compound & system & method & Ru 3d5/2 XPS peak position on a Fermi-referenced binding-energy scale calibrated with one measured line [eV] & Ru 3d5/2 chemical shift referenced to the substrate's own Ru 3d5/2 line [eV] & initial-state component of the Ru 3d5/2 binding energy shift with respect to the substrate line [eV] & final-state (screening) contribution to the Ru 3d5/2 binding energy shift from the substrate line [eV] \\
\hline
0.25 ML O(hcp)/Ru(0001)-(2×2) & surface Ru atom (bonded to H and 9 Ru, and to C of the adsorbate; 1.2 Å below the adsorbate-free surface's top heavy atom) beside intact adsorbed CH2, adsorbed at an areal density of 0.99/nm² & r2SCAN ΔSCF on r2SCAN+rVV10 geometries & 279.71 & -0.29 & -0.27 & -0.02 \\